gaseous InCl2(NEt2) (name: dichloro(diethylamido)indium) was studied in binary-encounter-Bethe (BEB) theory on Hartree-Fock orbitals with an ωB97M-V threshold (remark: not checked against measurements), where its total electron-impact ionization cross section at 10 eV equals 0.276 Å², its total electron-impact ionization cross section at 12 eV equals 0.616 Å², its total electron-impact ionization cross section at 15 eV equals 2.60 Å², its total electron-impact ionization cross section at 20 eV equals 7.50 Å², its total electron-impact ionization cross section at 30 eV equals 14.5 Å² and its total electron-impact ionization cross section at 50 eV equals 20.6 Å².

gaseous SiMe3(NMe2) (name: (dimethylamino)trimethylsilane (DMATMS)) was studied in binary-encounter-Bethe (BEB) theory on Hartree-Fock orbitals with an ωB97M-V threshold (remark: not checked against measurements), where its total electron-impact ionization cross section at 10 eV equals 0.367 Å², its total electron-impact ionization cross section at 12 eV equals 0.788 Å², its total electron-impact ionization cross section at 15 eV equals 2.20 Å², its total electron-impact ionization cross section at 20 eV equals 6.63 Å², its total electron-impact ionization cross section at 30 eV equals 13.2 Å² and its total electron-impact ionization cross section at 50 eV equals 18.6 Å².

gaseous SiHBrI2 (name: bromodiiodosilane) was studied in binary-encounter-Bethe (BEB) theory on Hartree-Fock orbitals with an ωB97M-V threshold (remark: not checked against measurements), where its total electron-impact ionization cross section at 10 eV equals 0.0666 Å², its total electron-impact ionization cross section at 12 eV equals 1.18 Å², its total electron-impact ionization cross section at 15 eV equals 4.19 Å², its total electron-impact ionization cross section at 20 eV equals 8.74 Å², its total electron-impact ionization cross section at 30 eV equals 13.9 Å² and its total electron-impact ionization cross section at 50 eV equals 17.0 Å².

gaseous FeBr2(CO)4 (name: dibromotetracarbonyliron) was studied in binary-encounter-Bethe (BEB) theory on Hartree-Fock orbitals with an ωB97M-V threshold (remark: not checked against measurements; Hartree-Fock's electronic state may differ from DFT's), where its total electron-impact ionization cross section at 10 eV equals 0.744 Å², its total electron-impact ionization cross section at 12 eV equals 2.40 Å², its total electron-impact ionization cross section at 15 eV equals 5.05 Å², its total electron-impact ionization cross section at 20 eV equals 8.61 Å², its total electron-impact ionization cross section at 30 eV equals 14.7 Å² and its total electron-impact ionization cross section at 50 eV equals 20.0 Å².

gaseous CI2 (name: diiodomethylene) was studied in binary-encounter-Bethe (BEB) theory on Hartree-Fock orbitals with an ωB97M-V threshold (remark: not checked against measurements), where its total electron-impact ionization cross section at 10 eV equals 0.268 Å², its total electron-impact ionization cross section at 12 eV equals 1.37 Å², its total electron-impact ionization cross section at 15 eV equals 3.58 Å², its total electron-impact ionization cross section at 20 eV equals 6.66 Å², its total electron-impact ionization cross section at 30 eV equals 10.1 Å² and its total electron-impact ionization cross section at 50 eV equals 12.1 Å².

Within binary-encounter-Bethe (BEB) theory on Hartree-Fock orbitals with an ωB97M-V threshold, gaseous Mo(NtBu)Cl2 (name: (tert-butylimido)dichloromolybdenum) (remark: not checked against measurements; Hartree-Fock's electronic state may differ from DFT's) is found to have a total electron-impact ionization cross section at 10 eV of 0.146 Å², a total electron-impact ionization cross section at 12 eV of 0.462 Å², a total electron-impact ionization cross section at 15 eV of 2.42 Å², a total electron-impact ionization cross section at 20 eV of 7.37 Å², a total electron-impact ionization cross section at 30 eV of 14.5 Å² and a total electron-impact ionization cross section at 50 eV of 20.5 Å².

Within binary-encounter-Bethe (BEB) theory on Hartree-Fock orbitals with an ωB97M-V threshold, gaseous SbCl2(SMe) (name: dichloro(methanethiolato)antimony) (remark: not checked against measurements) is found to have a total electron-impact ionization cross section at 10 eV of 0.216 Å², a total electron-impact ionization cross section at 12 eV of 1.04 Å², a total electron-impact ionization cross section at 15 eV of 3.19 Å², a total electron-impact ionization cross section at 20 eV of 7.32 Å², a total electron-impact ionization cross section at 30 eV of 12.6 Å² and a total electron-impact ionization cross section at 50 eV of 16.5 Å².

Within binary-encounter-Bethe (BEB) theory on Hartree-Fock orbitals with an ωB97M-V threshold, gaseous SiCl3(NMe2) (name: trichloro(dimethylamino)silane) (remark: not checked against measurements) is found to have a total electron-impact ionization cross section at 10 eV of 0.111 Å², a total electron-impact ionization cross section at 12 eV of 0.398 Å², a total electron-impact ionization cross section at 15 eV of 1.78 Å², a total electron-impact ionization cross section at 20 eV of 5.99 Å², a total electron-impact ionization cross section at 30 eV of 12.2 Å² and a total electron-impact ionization cross section at 50 eV of 17.5 Å².

Within binary-encounter-Bethe (BEB) theory on Hartree-Fock orbitals with an ωB97M-V threshold, gaseous MoO2(NEtMe) (name: (ethylmethylamido)dioxomolybdenum) (remark: not checked against measurements; Hartree-Fock's electronic state may differ from DFT's) is found to have a total electron-impact ionization cross section at 10 eV of 0.149 Å², a total electron-impact ionization cross section at 12 eV of 0.415 Å², a total electron-impact ionization cross section at 15 eV of 1.36 Å², a total electron-impact ionization cross section at 20 eV of 4.48 Å², a total electron-impact ionization cross section at 30 eV of 9.61 Å² and a total electron-impact ionization cross section at 50 eV of 14.3 Å².

gaseous SiCl2(NH3) (name: amminedichlorosilicon) was studied in binary-encounter-Bethe (BEB) theory on Hartree-Fock orbitals with an ωB97M-V threshold (remark: not checked against measurements), where its total electron-impact ionization cross section at 10 eV equals 0.374 Å², its total electron-impact ionization cross section at 12 eV equals 0.938 Å², its total electron-impact ionization cross section at 15 eV equals 2.68 Å², its total electron-impact ionization cross section at 20 eV equals 5.62 Å², its total electron-impact ionization cross section at 30 eV equals 9.53 Å² and its total electron-impact ionization cross section at 50 eV equals 12.4 Å².

gaseous MoCl2(OEt) (name: dichloro(ethoxo)molybdenum) was studied in binary-encounter-Bethe (BEB) theory on Hartree-Fock orbitals with an ωB97M-V threshold (remark: not checked against measurements; Hartree-Fock's electronic state may differ from DFT's), where its total electron-impact ionization cross section at 10 eV equals 0.110 Å², its total electron-impact ionization cross section at 12 eV equals 0.333 Å², its total electron-impact ionization cross section at 15 eV equals 1.78 Å², its total electron-impact ionization cross section at 20 eV equals 5.51 Å², its total electron-impact ionization cross section at 30 eV equals 10.9 Å² and its total electron-impact ionization cross section at 50 eV equals 15.5 Å².

gaseous CF2Br (name: bromodifluoromethyl radical) was studied in binary-encounter-Bethe (BEB) theory on Hartree-Fock orbitals with an ωB97M-V threshold (remark: not checked against measurements), where its total electron-impact ionization cross section at 10 eV equals 0.0237 Å², its total electron-impact ionization cross section at 12 eV equals 0.156 Å², its total electron-impact ionization cross section at 15 eV equals 0.796 Å², its total electron-impact ionization cross section at 20 eV equals 1.97 Å², its total electron-impact ionization cross section at 30 eV equals 4.04 Å² and its total electron-impact ionization cross section at 50 eV equals 6.10 Å².

Within binary-encounter-Bethe (BEB) theory on Hartree-Fock orbitals with an ωB97M-V threshold, gaseous YBr2(NH2) (name: amidodibromoyttrium) (remark: not checked against measurements; Hartree-Fock's electronic state may differ from DFT's) is found to have a total electron-impact ionization cross section at 10 eV of 0.0130 Å², a total electron-impact ionization cross section at 12 eV of 0.752 Å², a total electron-impact ionization cross section at 15 eV of 3.40 Å², a total electron-impact ionization cross section at 20 eV of 7.15 Å², a total electron-impact ionization cross section at 30 eV of 11.4 Å² and a total electron-impact ionization cross section at 50 eV of 14.4 Å².

Within binary-encounter-Bethe (BEB) theory on Hartree-Fock orbitals with an ωB97M-V threshold, gaseous GaCpMe2 (name: (cyclopentadienyl)dimethylgallium) (remark: not checked against measurements) is found to have a total electron-impact ionization cross section at 10 eV of 0.729 Å², a total electron-impact ionization cross section at 12 eV of 1.72 Å², a total electron-impact ionization cross section at 15 eV of 3.48 Å², a total electron-impact ionization cross section at 20 eV of 7.78 Å², a total electron-impact ionization cross section at 30 eV of 13.9 Å² and a total electron-impact ionization cross section at 50 eV of 19.0 Å².

Within binary-encounter-Bethe (BEB) theory on Hartree-Fock orbitals with an ωB97M-V threshold, gaseous Mo(NtBu)2Cl2 (name: bis(tert-butylimido)dichloromolybdenum) (remark: not checked against measurements; Hartree-Fock's electronic state may differ from DFT's) is found to have a total electron-impact ionization cross section at 10 eV of 0.154 Å², a total electron-impact ionization cross section at 12 eV of 0.713 Å², a total electron-impact ionization cross section at 15 eV of 3.20 Å², a total electron-impact ionization cross section at 20 eV of 10.6 Å², a total electron-impact ionization cross section at 30 eV of 21.7 Å² and a total electron-impact ionization cross section at 50 eV of 31.3 Å².

Within binary-encounter-Bethe (BEB) theory on Hartree-Fock orbitals with an ωB97M-V threshold, gaseous VO2 (name: vanadium dioxide) (remark: not checked against measurements; its ionization threshold is unsure; Hartree-Fock's electronic state may differ from DFT's) is found to have a total electron-impact ionization cross section at 10 eV of 0.0276 Å², a total electron-impact ionization cross section at 12 eV of 0.119 Å², a total electron-impact ionization cross section at 15 eV of 0.540 Å², a total electron-impact ionization cross section at 20 eV of 1.72 Å², a total electron-impact ionization cross section at 30 eV of 3.44 Å² and a total electron-impact ionization cross section at 50 eV of 5.10 Å².

Within binary-encounter-Bethe (BEB) theory on Hartree-Fock orbitals with an ωB97M-V threshold, gaseous MoClBr3 (name: tribromochloromolybdenum) (remark: not checked against measurements; Hartree-Fock's electronic state may differ from DFT's) is found to have a total electron-impact ionization cross section at 10 eV of 0.203 Å², a total electron-impact ionization cross section at 12 eV of 0.618 Å², a total electron-impact ionization cross section at 15 eV of 2.88 Å², a total electron-impact ionization cross section at 20 eV of 7.66 Å², a total electron-impact ionization cross section at 30 eV of 13.4 Å² and a total electron-impact ionization cross section at 50 eV of 17.6 Å².

Within binary-encounter-Bethe (BEB) theory on Hartree-Fock orbitals with an ωB97M-V threshold, gaseous SnMeCl2 (name: dichloro(methyl)tin) (remark: not checked against measurements) is found to have a total electron-impact ionization cross section at 10 eV of 0.153 Å², a total electron-impact ionization cross section at 12 eV of 0.431 Å², a total electron-impact ionization cross section at 15 eV of 2.01 Å², a total electron-impact ionization cross section at 20 eV of 5.20 Å², a total electron-impact ionization cross section at 30 eV of 9.36 Å² and a total electron-impact ionization cross section at 50 eV of 12.5 Å².

gaseous MoHCl4 (name: tetrachlorohydridomolybdenum) was studied in binary-encounter-Bethe (BEB) theory on Hartree-Fock orbitals with an ωB97M-V threshold (remark: not checked against measurements; Hartree-Fock's electronic state may differ from DFT's), where its total electron-impact ionization cross section at 10 eV equals 0.0664 Å², its total electron-impact ionization cross section at 12 eV equals 0.221 Å², its total electron-impact ionization cross section at 15 eV equals 1.46 Å², its total electron-impact ionization cross section at 20 eV equals 5.44 Å², its total electron-impact ionization cross section at 30 eV equals 10.8 Å² and its total electron-impact ionization cross section at 50 eV equals 15.2 Å².

Within binary-encounter-Bethe (BEB) theory on Hartree-Fock orbitals with an ωB97M-V threshold, gaseous AlO(OH) (name: hydroxooxoaluminium) (remark: not checked against measurements) is found to have a total electron-impact ionization cross section at 10 eV of 0.0201 Å², a total electron-impact ionization cross section at 12 eV of 0.432 Å², a total electron-impact ionization cross section at 15 eV of 1.18 Å², a total electron-impact ionization cross section at 20 eV of 2.48 Å², a total electron-impact ionization cross section at 30 eV of 4.33 Å² and a total electron-impact ionization cross section at 50 eV of 5.94 Å².